## ScAg5 (P4/mmm)
DFT (r2SCAN) results
a-axis length: 3.458 angstrom
lattice parameter c: 9.092 angstrom

## HfSeTe (1 1 0) (F-43m), 11.0 Å slab
hybrid DFT (HSE06) results
computed energy gap: 0.59 eV

## Au4CuSn3 (P-6m2)
r2SCAN+SOC results
DOS within ~0.4 eV of EF: 0.390 states/eV per atom

## Y2C2Se (P-1), B replacing C (site 2 of 2), 1 out of 12
DFT (LDA) results
remark: doubtful: it includes the strain energy of another functional's geometry
substitution energy: 0.41 eV